DFT results

With DFT-LDA, we obtain for V2Co2SiGe (P-4m2) an energy relative to the composition-weighted average of VCoGe and VCoSi in their F-43m forms of 0.270 meV/atom.